First-principles data

rev-vdW-DF2//r2SCAN+rVV10 predicts that the reaction Hf(OH)3* + F* + H2O(g) → Hf(OH)4* + HF(g) at a top Hf atom (originally bonded to 6 F; already out on the surface, 6.3 Å from its lattice site) on fluorinated m-HfO2(-111), F areal density 18.3 × 10¹⁴ cm⁻² (1.31 nm² supercell with the surface rebuilt) (remark: not checked against measurements; a state is an ion pair, not a neutral adsorbed molecule; a state may be metastable; includes a rearrangement of the surface; the surface has many rebuilt forms, and lower ones may exist; the surface is metastable, as it has a lower form) has a reaction energy of the ligand's uptake of 0.17 eV. r2SCAN+rVV10 predicts that the reaction Sn(C2H5)3* + F* + C2H6(g) → Sn(C2H5)4* + HF(g) at a top Sn atom (originally bonded to 5 O and 1 F) on fluorinated (110) surface of rutile SnO2 bearing 9.3 F atoms per nm² (1.29 nm² surface cell) (remark: not checked against measurements; a state may be metastable; sensitive to the slab's thickness) has a reaction energy of the ligand's uptake of 2.61 eV. r2SCAN+rVV10 predicts that the reaction Mn(PF3)* + PF3(g) → Mn(PF3)2* at a top Mn atom (originally bonded to 5 Cl) on MnCl2 surface with (10-14) orientation (1.58 nm² surface cell) (remark: not checked against measurements; a state may be metastable) has a reaction energy of the ligand's uptake of 0.24 eV. r2SCAN+rVV10 gives the reaction La* + Cl* + Hdmae(g) → La(dmae)* + HCl(g) (dmae = 2-dimethylaminoethoxide) at a top La atom (originally bonded to 8 Cl) on LaCl3(10-10) (1.96 nm² cell) (remark: not checked against measurements) a reaction energy of the ligand's uptake of -0.28 eV.